Calculated properties

Calculations on tetragonal AsMgPt₅ (space group P4/mmm) (structure optimized with r2SCAN) with HSE06 + Boltzmann transport with a constant mean free path (remark: the same calculation in r2SCAN missed its lab check) yield an ordinary weak-field Hall coefficient at 295 K (negative if electron-like) (field along a) of 4.39 ×10⁻¹⁰ m³/C, an ordinary weak-field Hall coefficient at 295 K (negative if electron-like) (field along c) of 2.73 ×10⁻¹⁰ m³/C and an ordinary weak-field Hall coefficient at 295 K (negative if electron-like) (averaged over directions) of 3.83 ×10⁻¹⁰ m³/C.
With PBEsol, we obtain for vacancy-compensated Co-doped ZrO₂ in the antipolar Pbca structure, 3.12% Co on cation sites, 1.56% V_O on O sites (unstressed, disorder represented by a single Zr₃₁CoO₆₃ quasirandom cell) (remark: not checked against measurements) a shortest edge of the pseudocubic cell of 5.018 Å, a middle edge of the pseudocubic cell of 5.079 Å and a longest edge of the pseudocubic cell of 5.240 Å.